Simulation summary

α-cristobalite SiO2(101) with 4.9 single silanols per nm², band of the Si-O stretch of OH bonded to Si (the higher in wavenumber of 2 such; one mode per cell) at the reacting site after the step O-Ru(C5H5)(CO)2* + H2O → O-Ru(OH)(CO)2* + CpH (earlier: RuCpEt(CO)2 binds at O-H and loses Et as C2H6), 1.6 nm² cell
functional: rev-vdW-DF2
remark: not checked against measurements; the product may have lower forms
infrared intensity (per cell, field normal to the surface): 44 km/mol

bare silicon (001) surface with a 2×1 reconstruction, band of the antisymmetric Si-H stretch of SiH2 bonded to Ge and Si (mixed with the Si-H stretch of SiH2 bonded to Si; one mode per cell) at the reacting site after the step Si2H6(g) → Si2H5* + H* (at the two atoms of one dimer (bare Si and bare Ge)), lateral cell size 2.4 nm²
functional: rev-vdW-DF2
remark: not checked against measurements; the product may have lower forms
infrared intensity (per cell, field normal to the surface): 2.4 km/mol

OH-terminated amorphous InGaZnO4 (6.9 OH nm⁻²), band of the O-H stretch of hydrogen-bonded OH bonded to Ga and In (one mode per cell) at the reacting site before the step O-ZrCl3* + H2O → O-ZrCl2(OH)* + HCl (earlier: ZrCl4 binds at O-H and loses Cl as HCl), lateral cell size 1.2 nm²
functional: r²SCAN+rVV10
remark: not checked against measurements; one small patch, and a learned potential made the glass; other bonds also changed, which the equation doesn't show
infrared intensity (per cell, field normal to the surface): 13 km/mol

β-Si3N4(0001) covered with NH2 (6.0 nm⁻²) and NH (6.0 nm⁻²), band of the symmetric Si-N stretch of NH bonded to two Si (mixed with the antisymmetric Si-O stretch of O bonded to C and Si; the lower in wavenumber of 2 such; one mode per cell) at the reacting site after the step N-H* + Si(nPr)(OMe)3 → N-Si(nPr)(OMe)2* + MeOH, lateral cell size 1.5 nm²
functional: rev-vdW-DF2
remark: not checked against measurements; the product may have lower forms
infrared intensity (per cell, field normal to the surface): 9.2 km/mol